First-principles data

* SiH2OC(CF3)(CHC(CF3)(O)) adsorbed on the Ir (111) facet: rev-vdW-DF2 (remark: a pose with a barely broken bond is lower; some starts fell apart, so it may be short-lived) Si-H bond length within the adsorbate 1.50 Å, longest C-F bond length within the adsorbate 1.36 Å
* SiHN(C(CH3)(NCH3))(CH3) on CoSi2(111) with Si termination: rev-vdW-DF2 Si-H bond length within the adsorbate 1.50 Å